Hf4InC2As (P-6m2) by DFT-PBEsol -> reflectance at 589 nm 48.38 %, refractive index at 589 nm 3.290, extinction coefficient at 589 nm 2.663, refractive index at 193 nm 1.952, extinction coefficient at 193 nm 2.052
YPtPO (P4/nmm) by DFT-PBEsol -> reflectance at 589 nm 23.31 %, refractive index at 589 nm 2.854, extinction coefficient at 589 nm 0.183, refractive index at 193 nm 2.325, extinction coefficient at 193 nm 1.479